DFT results

Formula & Symmetry & Case & Functional & Remark & Result \\
\hline
Ti2Pd3 & Cmcm & - & vdW-DF3-opt1 & - & DOS near EF (about ±0.2 eV) 0.826 states/eV per atom \\
trigonal CrAlF6 & P-31c & Zn_{Al} center, substituted fraction x = 1/6 & PBEsol & - & net magnetic moment of the simulation cell (spin only) 17 μ_B; largest on-site spin moment 2.321 μ_B \\
Sc2HfIn & P4/mmm & (110) surface, 6.9 Å film & HSE06 & - & calculated band gap Eg 0.00 eV \\
2H-stannic sulfide & P-3m1 & 2D sheet, 1-layer slab & r²SCAN+rVV10 & - & cleavage energy 0.26 J/m^2 \\
SrInP & Pnma & (100) surface, 3.7 Å film & PBEsol & - & specific surface energy 0.64 J/m^2 \\
rhombohedral LaYO3 (lanthanum yttriate) & R-3 & - & PBEsol & - & calculated band gap Eg 3.95 eV \\
orthorhombic ZnInNO & Pmc2_1 & (0 1 0) slab, slab thickness = 5.8 Å & HSE06 & doubtful: the cells may differ in a second way, such as a distortion that only some of them made, so their differences needn't come from the stated change & calculated band gap Eg 1.94 eV \\
tetragonal Fe3Co2Ni3 & P4mm & (1 1 0) slab, slab thickness = 3.4 Å & EAM (force field) & - & specific surface energy 1.83 J/m^2 \\
monoclinic Hg3Zn3S4Te2 & Cm & - & HSE06 & - & density 6.328 g cm⁻³; avg. NN distance rNN 2.466 Å; a-axis length 15.39 Å; lattice parameter b 4.192 Å; length of lattice vector c 9.973 Å; angle between the a and c axes of the conventional cell 105.6 deg \\
BaCuMnSe3 & Cmcm & (110) surface, 11.4 Å film & HSE06 & - & total magnetic moment per atom 0.67 Bohr magnetons per atom \\
trigonal MgZn2O3 & P-3m1 & Mn_{Zn} center (site 2 of 2), substituted fraction x = 1/16 & B1WC & - & calculated HOMO-LUMO energy gap ΔEHL 1.606 eV; net magnetic moment of the simulation cell (spin only) 5 μ_B; largest on-site spin moment 4.512 μ_B \\
monoclinic Bi3TeSe3 & P2_1/m & Pb_{Bi} center (next to 4 Se and 2 Te), substituted fraction x = 1/12 & SCAN+rVV10 & - & DOS near EF (about ±0.4 eV) 0.278 states/eV per atom \\
monoclinic Ca2PdAu & P2_1/m & (0 1 0) slab, slab thickness = 4.5 Å & r²SCAN+SOC & doubtful & DOS near EF (about ±0.2 eV) 0.543 states/eV per atom \\
CuSiO3 & Pmma & - & r²SCAN+D3(BJ) & not the ground state & largest on-site spin moment 0.722 μ_B \\
Cs2IrClBr5 & I4mm & (100) surface, 7.4 Å film & HSE06 & - & total magnetic moment per atom 0.11 Bohr magnetons per atom \\
Au3In2Bi2 & C2/m & (001) surface, 5.7 Å film & HSE12s & doubtful: it includes the strain energy of another functional's geometry & specific surface energy 0.23 J/m^2 \\
TiMn2O6 & P-31m & - & MACE-MPA-0 (machine-learned potential) & not the ground state & arithmetic mean of the Voigt and Reuss shear moduli 97.83 GPa; polycrystalline Young's modulus (Hill) 250.1 GPa; single-crystal elastic constant C11 326.3 GPa; single-crystal elastic constant C12 125.5 GPa; single-crystal elastic constant C13 134.1 GPa; single-crystal elastic constant C33 258.9 GPa \\
monoclinic Ti2Nb3N5 & C2/m & (0 1 0) slab, slab thickness = 8.6 Å & r²SCAN & - & avg. NN distance rNN 2.098 Å; slab thickness d between the centres of the outermost atoms 6.965 Å; shortest interatomic distance 2.015 Å \\
monoclinic Hf2TiN2 & C2/m & - & PET-OMat-S (machine-learned potential) & - & enthalpy of formation -1.53 eV per atom \\
monoclinic Cu2Sn2AsP2Sb & C2 & - & HSE06 & doubtful: it includes the strain energy of another functional's geometry & enthalpy of formation 0.03 eV per atom \\
Ba2CuPoO6 & Fm-3m & neutral Cu-on-Po antisite, 40-atom cell, from the pure elements & PET-MAD-S 1.6 (machine-learned potential) & - & defect formation energy 3.47 eV \\
tetragonal ZrTiPd & P4/mmm & - & MS-PBEl & - & DOS near EF (about ±0.4 eV) 0.739 states/eV per atom \\
La3Pt8Zn & Cm & neutral La vacancy (next to 1 La, 12 Pt and 3 Zn), 36-atom cell, from the pure elements & r²SCAN & - & defect formation energy 2.25 eV \\
orthorhombic La2Ni3PtSi2Ge2 & I2_12_12_1 & - & PBEsol & - & enthalpy of formation -0.86 eV per atom \\